With optB88-vdW, we obtain for Au₂Bi₂Si (No. 11) an electronic density of states near the Fermi level (within about 0.4 eV) of 0.440 states/eV per atom.

Calculations on AgZr6Al (P4/mmm) (on the lattice of MgZr6Al) with HSE06 yield a calculated E_gap of 0.00 eV.